Calculated properties

Within a collision-limit estimate on ωB97M(2)//PBE0-D3(BJ), the gas-phase reaction MoOF4 → MoF4 + O (remark: not checked against measurements) is found to have a log10 of an upper bound on the high-pressure rate constant in s⁻¹ (200 °C) of -47.0, a log10 of an upper bound on the high-pressure rate constant in s⁻¹ (300 °C) of -35.6 and a log10 of an upper bound on the high-pressure rate constant in s⁻¹ (400 °C) of -27.6.
Within DFT-r2SCAN, an unsupported 0.64-nm-thick nanosheet with (110) faces, made of IrAl (Pm-3m, No. 221) (3 atomic planes, ordered array of 7.9 F adatoms per nm² on the upper surface) (remark: not checked against measurements) is found to have an adsorption energy per F atom (against ½ F2, negative if bound, without zero-point energy) of -3.57 eV.
Within r2SCAN+rVV10, a C atom (bonded to 3 H and N; one of 2 alike) of intact adsorbed 1,3-dimethylimidazol-2-ylidene on a-HfO2 with OH coverage of 6.7 nm⁻² (surface coverage 0.84 nm⁻²) (remark: one small patch, and a learned potential made the glass) is found to have a bond length C-H of 1.09 Å, a bond length C-N of 1.45 Å and a height above the adsorbate-free surface's top heavy atom of -0.3 Å.
Within a collision-limit estimate on PBE0-D3(BJ), the gas-phase reaction Sc(guan)3 → Sc(guan)2 + guan (guan: N,N'-diisopropyl-2-dimethylamidoguanidinato) (remark: not checked against measurements; the functionals disagree widely) is found to have a log10 of an upper bound on the high-pressure rate constant in s⁻¹ (200 °C) of -26.2, a log10 of an upper bound on the high-pressure rate constant in s⁻¹ (300 °C) of -17.5 and a log10 of an upper bound on the high-pressure rate constant in s⁻¹ (400 °C) of -11.5.
Within r2SCAN+rVV10//rev-vdW-DF2, MoZn6 (Fm-3m) (remark: not checked against measurements) is found to have a harmonic enthalpy of formation at 298 K of -0.028 eV/atom.
a single gas-phase pair of neutral Be and Cr atoms (lowest-lying state found, central collision (b = 0), energy in the centre-of-mass frame) was studied in scalar-relativistic Hartree-Fock (remark: not checked against measurements), where its distance of closest approach (at 1 eV) equals 1.985 Å, its distance of closest approach (at 3 eV) equals 1.684 Å, its distance of closest approach (at 10 eV) equals 1.259 Å, its distance of closest approach (at 30 eV) equals 0.931 Å, its distance of closest approach (at 100 eV) equals 0.677 Å and its distance of closest approach (at 300 eV) equals 0.4642 Å.
Within DFT-PBEsol, orthorhombic Pca2_1 ZrO2 with La and Si on 12.5% and 6.25% of the cation sites and compensating V_O on 3.12% of the O sites (fully relaxed Zr26La4Si2O62 supercell, one special quasi-random structure) (remark: not checked against measurements; the polar phase is strongly distorted) is found to have a mean optical permittivity of 5.19.
polar orthorhombic (Pca21) ZrO2 with Te on 6.25% of the cation sites (stress-free, one quasi-random Zr30Te2O64 cell, uniform polarization reversal through the tetragonal structure) was studied in HSE06 on r2SCAN+rVV10 geometries (remark: not checked against measurements), where its switching barrier equals 57.0 meV per formula unit.
An O atom (neighbours In at 2.09 Å (which has 4 O), In at 2.31 Å (4 O), In at 2.31 Å (6 O), In at 2.43 Å (6 O); 2.53 Å from the defect) at an O vacancy holding one H (charge +1; as H on metal; the missing O was bonded to 2 In and 2 Zn; nearest metals Zn at 1.9 Å, In at 2.0 Å, In at 2.2 Å, Zn at 2.4 Å and Zn at 3.0 Å) in amorphous In-Ga-Zn-O (In:Ga:Zn = 5:1:6) was studied in LAK ΔSCF on r2SCAN geometries (remark: not checked against measurements; a learned potential made the glass; without the cell's charged background, about 0.2 eV higher per unit of positive charge), where its core-level O 1s binding-energy shift (relative to its element's mean in the defect-free film) equals 0.16 eV.
Within DFT-r2SCAN, H interstitial in low-density amorphous InGaZnO4 (4.75 g/cm³) (charge -1, with H bonded to In at 1.86 Å, Zn at 1.87 Å, In at 2.27 Å, and 2.41 Å from the nearest O) (remark: a learned potential made the glass; this method's wavenumbers just missed their lab check) is found to have a highest harmonic wavenumber of H of 1321 cm-1 and a Bader charge of H of -0.43 e.
H loss from cyclo[C(CHC)CCHCHCH]* to the surface, giving cyclo[C(CHC)CCCHCH]* + H*, on Ru(0001) was studied in harmonic transition-state theory on optB88-vdW//rev-vdW-DF2 (remark: the same calculation in rev-vdW-DF2 missed its lab check on barriers), where its log10 of the forward rate constant in s⁻¹ (200 °C) equals 6.3, its log10 of the forward rate constant in s⁻¹ (300 °C) equals 7.4, its log10 of the forward rate constant in s⁻¹ (400 °C) equals 8.2 and its log10 of the backward rate constant in s⁻¹ (300 °C, per site at unit coverages) equals 7.9.
A Cl atom (in CH3Cl2HfO; bonded to Hf; Cl-Hf 2.39 Å) of the adsorbed product of the step O-HfCl3* + MeOH → O-HfCl2(OMe)* + HCl (earlier: HfCl4 binds at O-H and loses Cl as HCl) on OH-terminated α-cristobalite SiO2(101) bearing 4.9 single Si–OH groups per square nanometer (surface coverage 0.61 nm⁻²) was studied in r2SCAN on r2SCAN+rVV10 geometries (remark: the product may have lower forms), where its Bader charge of Cl (ground state) equals -0.66 e, its Bader charge of Cl (with the core hole, counting its charge) equals 0.09 e and its adsorbate's gain of Bader electrons with the core hole (which overstates the charge transfer) equals 0.14.
Within scalar-relativistic LDA, a single gas-phase pair of neutral O and Co atoms (lowest-energy state found, with respect to the isolated atoms) (remark: not checked against measurements) is found to have an interaction energy (0.9 Å apart) of 33.35 eV, an interaction energy (1 Å apart) of 16.35 eV, an interaction energy (1.1 Å apart) of 5.862 eV, an interaction energy (1.2 Å apart) of -0.392 eV, an interaction energy (1.3 Å apart) of -3.881 eV and an interaction energy (1.4 Å apart) of -5.617 eV.
Within PBE0-D3(BJ)/SMD//B3LYP-D4, Ga–As bond cleavage in Ga(OH)2(H2O)-AsH2 (a cluster model of GaAs) by H3PO4 in aqueous solution (1 further explicit water, etchant at 1 mol/L, a path on which the metal first binds the new group) (remark: this method missed its lab check; the metal has fewer neighbors than in many solids, so may react far more easily than its film; the metal may hold too few waters; ωB97M-V's barriers on metals are below measured ones) is found to have a Gibbs energy barrier at 25 °C (largest rise from the reactants or any minimum reached first) of 56.4 kJ/mol and a log10 of the Eyring rate per bond in s⁻¹ (25 °C, 1 mol/L of etchant) of 2.9.
Y_Si in beta-trisilicon tetranitride (defects of charge -1, no scattering by free electrons or holes, mean over crystal directions) was studied in r2SCAN + T-matrix and Boltzmann transport (remark: this method missed its lab check on dopants that give free carriers; the defect's scattering is probably a little low; rough, as it's largely extrapolated to long waves; this method makes the pure crystal's conductivity far too high), where its lattice thermal conductivity at 300 K (1e21 defects/cm³) equals 17.7 W/(m K).
Within DFT-PBEsol, rs-AlN with 16.7 cation% Zn and 16.7 cation% Zr (fully relaxed Al32Zn8Zr8N48 supercell, one special quasi-random structure) (remark: the same calculation in r2SCAN+rVV10 missed its lab check) is found to have an energy relative to the wurtzite phase of 188.3 meV per formula unit.
a short-circuited capacitor of tetragonal P4mm PbTiO3(001) with Ir-terminated IrAl(001) electrodes (monodomain ferroelectric of 17 cation planes with PbO terminations, CsCl-type IrAl epitaxially strained to it, atomically sharp interfaces) was studied in PBEsol on r2SCAN+rVV10 geometries (remark: not checked against measurements; the electrode is strained by up to 8.3%; sensitive to the k-mesh), where its out-of-plane electric field in the film (negative if it opposes the polarization) equals -0.1 MV/cm.
Within DFT-HSE06, N_O accompanied by added H near the interface of an a-SiO2 layer on a-InGaZnO4 (model #2) (in the amorphous InGaZnO4, 1.5 Å away from interface 1) (remark: one site in one model; the passivant doesn't stay bonded at the defect; a nearby site is lower; a lower state of another sort isn't counted; includes a wider rearrangement of the stack; an unsure charge correction; its depth differs with its charge; not checked against measurements) is found to have a binding energy (positive if bound) relative to a free H atom (Fermi level at mid-gap of amorphous InGaZnO4) of 4.61 eV.
Within LAK on r2SCAN geometries, an O vacancy (charge +1; the missing O was bonded to 1 In and 2 Ga; nearest metals Ga at 1.8 Å, Ga at 2.3 Å, In at 3.3 Å, In at 3.3 Å and Ga at 3.5 Å) in amorphous In-Ga-Zn-O (In:Ga:Zn = 1:2:1) (remark: not checked against measurements; a learned potential made the glass; this form is never the stable one in HSE06) is found to have a standard deviation of the whole ESR pattern from In, Ga and H hyperfine splittings of 147.7 mT, a standard deviation of the whole ESR pattern from In, Ga and H hyperfine splittings (without the nucleus that adds most) of 5.8 mT and a participation ratio of the spin (as a share of a cell of about 170 atoms) of 0.020.
P_i in titanium disilicide (Fddd, No. 70) (another low site, P takes a site of Si and pushes that atom out, P next to 3 Si and 4 Ti, host Si displaced off the lattice sites, 0.44 Å from the nearest ideal Si site) was studied in DFT-r2SCAN (remark: not checked against measurements; a lower, broken-up form of the interstitial isn't counted), where its relative energy (above r2SCAN's most stable site, which has P next to 4 Si and 4 Ti, host Si displaced off the lattice sites; without zero-point energy) equals 0.04 eV.
Butanethiol adsorbed on amorphous Ta2O5 with 4.7 OH per nm² (1.27 nm² cell) was studied in transition-state theory on optB88-vdW//r2SCAN+rVV10 (remark: not checked against measurements; one patch of a glass that a learned potential made; the slab has a lower form), where its Arrhenius activation energy of molecular desorption (250 °C) equals 1.29 eV, its log10 of the rate constant of molecular desorption in s⁻¹ (150 °C) equals 2.8, its log10 of the rate constant of molecular desorption in s⁻¹ (250 °C) equals 5.8, its log10 of the rate constant of molecular desorption in s⁻¹ (350 °C) equals 7.8 and its log10 of the rate constant of molecular desorption in s⁻¹ (450 °C) equals 9.2.
the gas-phase dissociative electron attachment e⁻ + Co(CO)2(NO)(NCMe) → Co(CO)2(NCMe)⁻ + NO (NCMe: acetonitrile) was studied in r2SCAN-D4//ωB97X-D3(BJ) (remark: not checked against measurements; the double hybrid and the other functionals disagree), where its thermochemical threshold energy at 0 K equals 1.26 eV.
P_Zr in ordered Hf0.5Zr0.5O2 (P2_1, No. 4) (ordered alloy) was studied in r2SCAN with HSE06 band edges (remark: this method missed its lab check), where its highest stable charge equals 1 e and its lowest stable charge equals -1 e.
The band of the scissor of CH2 bonded to C and N (mixed with the antisymmetric deformation of CH3 bonded to C; 2 modes per cell) at the reacting site after the step Si-H* + Hf(NEtMe)4 → Si-Hf(NEtMe)3* + HNEtMe on Si(111) with a full monolayer of H in on-top sites (1.2 nm² surface cell) was studied in DFT-PBEsol (remark: not checked against measurements; the product may have lower forms), where its infrared intensity (per cell, field normal to the surface) equals 0.4 km/mol.